Computed values

Q: What does r2SCAN+rVV10 give for stannite-type HgCu2SiTe4(101) surface (outermost layer half a layer of Hg, subsurface Te, from the bulk band edges)?
A: The electron affinity is 4.21 eV.

Q: What does DFT-r2SCAN give for the (11-20) surface of HfNb3O6 (space group R-3) (ending in O over O (out of NbO2), NbO (out of NbO2) and NbO, from the bulk band edges)?
A: The electron affinity is 3.92 eV.

Task: estimate the DFT-HSE06 result for a (100)-oriented surface of minyulite (KAl2(PO4)2(OH)·4H2O) (outermost layer H, subsurface O, from the bulk band edges).
Answer: electron affinity 0.65 eV

Q: What does DFT-r2SCAN give for tetragonal Sn2ZnBeAs4(101) surface (space group No. 121) (outermost layer half a layer of Zn, subsurface As, from the bulk band edges)?
A: The electron affinity is 4.44 eV.